Compound; Symmetry; System; Theory; Remark; Result
polar o-phase (Pca21) Hf0.5Zr0.5O2 (100) film with 6 layers of metal ions and vacuum on both sides; -; P ∥ c, alternating Hf/Zr planes, 1 H2O(ads)/26 Å² on each face; HSE06 on r²SCAN+rVV10 geometries; the same calculation in r2SCAN+rVV10 missed its lab check; "surface energy (mean of both faces, relative to the crystal and free H2O at 0 K) 0.4 J/m2; energy change from the bare film (per H2O taken up, negative if favorable) -1.685 eV"
freestanding (-101)-oriented monoclinic HfO2 (P21/c) thin film with a thickness of 8 cation layers; -; 2 H2O adsorbed on each surface per 35 Å² cell; one-shot HSE06 on r²SCAN+rVV10 orbitals and geometries; the same calculation in r2SCAN+rVV10 missed its lab check; "surface energy (mean of both faces, relative to the crystal and free H2O at 0 K) 0.1 J/m2; energy change from the bare film (per H2O taken up, negative if favorable) -1.449 eV"
a free-standing (101) film of 6 cation layers cut from rutile (P42/mnm) TiO2; -; in-plane lattice relaxed, with areas as cut, bare; PBEsol on r²SCAN+rVV10 geometries; not checked against measurements; "surface energy (mean of both faces) 1.1 J/m2; magnitude of the difference between its faces' vacuum levels 0.00 eV"
polar o-phase (Pca21) ZrO2 (010) film with 6 layers of metal ions and vacuum on both sides; -; polar along c, each face carrying 3 H2O per 27 Å² surface cell; LDA on r²SCAN+rVV10 geometries; the same calculation in r2SCAN+rVV10 missed its lab check; "surface energy (mean of both faces, relative to the crystal and free H2O at 0 K) -1.0 J/m2; energy change from the bare film (per H2O taken up, negative if favorable) -1.646 eV"
RuAl; Pm-3m; (2 2 -1)-oriented surface, vicinal of (110), no reconstruction, lowest-energy step termination at mid-range μ in PBEsol, lowest CN = 7 (Al), Al step excess of +0.5 atoms per period over bulk and terrace contributions; r²SCAN+rVV10 on rescaled PBEsol geometries; not checked against measurements; surface energy (chemical potentials midway between the pure elements' limits) 2.7 J/m2
a free-standing (010) film of 10 cation layers cut from β (C2/m) Ga2O3; -; indexed on a 12.2 × 3.0 × 5.8 Å cell, bare; r²SCAN on r²SCAN+rVV10 geometries; not checked against measurements; "surface energy (mean of both faces) 1.5 J/m2; energy relative to the bulk β (C2/m) phase 329.6 meV per cation; magnitude of the difference between its faces' vacuum levels 0.00 eV"
freestanding (10-10)-oriented film of wurtzite ZnO (P63mc, 4 cation layers thick); -; zero adsorbate coverage; PBEsol on r²SCAN+rVV10 geometries; not checked against measurements; "surface energy (mean of both faces) 1.0 J/m2; energy relative to the bulk wurtzite (P63mc) phase 261.6 meV per cation; magnitude of the difference between its faces' vacuum levels 0.01 eV"
Rh2Si(011); Pnma; outer planes as cut: Si2/Si2/Rh2/Rh2 at depths of 0.0/1.0/1.1/2.1 Å, axes: 5.5 × 3.9 × 7.4 Å; r²SCAN+rVV10//rev-vdW-DF2; not checked against measurements; surface energy (at mid-range chemical potentials) 2.7 J/m2